Computed values

TaNb4N5 (space group Amm2), +2.4% biaxial strain in the (010) plane by DFT-PBEsol → calculated E$_g$ 0.0 eV
β-gallium oxide (space group #12) by HSE06@PBE → calculated E$_g$ 4.0 eV; vs observed: band gap = 4.8 eV (approximate)
PbAl2HfO6 (space group P4/mmm) by HSE06@PBE → calculated E$_g$ 3.5 eV
AlCuK$_4$F$_8$ (space group #12), -2% (001) biaxial strain by PBEsol+D3(BJ) → calculated E$_g$ 1.3 eV
Al$_4$Se$_3$S (space group #8) by r2SCAN+D3(BJ) → calculated E$_g$ 1.6 eV
Ga2AlAs3 (space group Imm2) by HSE06@PBE → calculated E$_g$ 1.7 eV
GeSi$_2$N$_4$ (space group #6), -0.75% (010) biaxial strain by DFT-PBE → calculated E$_g$ 3.6 eV
SnSi4C3Ge2 (space group P3m1), at 10 GPa by GFN1-xTB (tight binding) → calculated E$_g$ 0.0 eV